Computed values

| Compound | System | Theory | Remark | Result |
|---|---|---|---|---|
| As DB (backed by 2 Ga) near the Al2O3/GaAs(001) interface (As-terminated GaAs) | 0.7 Å into the GaAs from interface 1, the upper As-terminated (001) face of GaAs against Al2O3, total charge 0, reaction: among the atoms of As-H + H2O, a step that breaks As-H and O-H and forms As-As, Al-O and H-H | HISS | one path at one site in one model; not checked against measurements | initial-state energy relative to the isolated neutral passivated site and gas-phase H2O -0.42 eV; final-state energy EFS measured from the neutral passivated site and gas-phase H2O at infinite separation -1.01 eV |
| SiO2 on Si0.5Ge0.5(001) pseudomorphic to Si | Si dangling bond (backed by two Si and one Ge, a centre of the Pb family) near the interface, 0.9 Å into the Si0.5Ge0.5 from interface 1, total charge 0, reaction: Si-Cl + H2O → Si-OH + HCl | hybrid DFT (HSE06) | one path at one site in one model; not checked against measurements | initial-state energy relative to the isolated neutral passivated site and gas-phase H2O 0.35 eV; transition-state energy relative to the isolated neutral passivated site and gas-phase H2O 0.99 eV; final-state energy EFS measured from the neutral passivated site and gas-phase H2O at infinite separation 0.80 eV |